Calculated properties

the gas-phase ligand exchange WBr5 + AlCl3 → WBr4Cl + AlBrCl2 / ωB97X-D3(BJ) / W-Br distance (reacting bond in the first reactant) 2.39 Å / W-Br Mayer bond order (reacting bond in the first reactant) 1.20 / Hirshfeld charge on the W in the first reactant 0.39 e / Al-Cl distance (reacting bond in the second reactant) 2.07 Å / Al-Cl Mayer bond order (reacting bond in the second reactant) 1.27 / Hirshfeld charge on the Al in the second reactant 0.54 e